First-principles data

| Compound | Space group | System | Theory | Ionization potential [eV] |
|---|---|---|---|---|
| Zn<sub>2</sub>SO | P4/mmm | (110) slab, 9.5 Å thick | revPBE | 5.27 |